First-principles data

LiMg$_{2}$InSe$_{4}$ (lithium magnesium indium selenide) (Pmn2$_{1}$), Li antisite on the Mg site
functional: r2SCAN+rVV10 with HSE06 band edges
zero-phonon line for electron capture in charge state 0: 2.28 eV
E$_{rel}$ (e⁻ capture at q = 0): 0.55 eV
average phonon energy for electron capture in charge state 0: 28 meV
lower bound to the Huang-Rhys S factor for electron capture at a centre in charge state 0: 19.4
configuration-coordinate crossing-point barrier for electron capture by the 0 charge state: 1.37 eV
PL peak position for radiative electron capture by the 0 charge state: 1.73 eV